## wurtzite GaN alloyed with Lu at 33.3% of the cation sites, (0001) film at 0% biaxial strain, one quasi-random Ga32Lu16N48 cell, single domain
LDA results
remark: not checked against measurements
elastic constant C11: 264 GPa
elastic constant C12: 138 GPa
elastic constant C13: 126 GPa
elastic constant C33: 226 GPa
elastic constant C44: 69 GPa

## w-AlN with 12.5% of the cation sites occupied by Mg and 12.5% by Zr (dopants filling adjacent c-planes in sequence), stress-free, Al36Mg6Zr6N48 cell, single domain
PBEsol results
remark: not checked against measurements
elastic constant C11: 311 GPa
elastic constant C12: 119 GPa
elastic constant C13: 111 GPa
elastic constant C33: 291 GPa
elastic constant C44: 68 GPa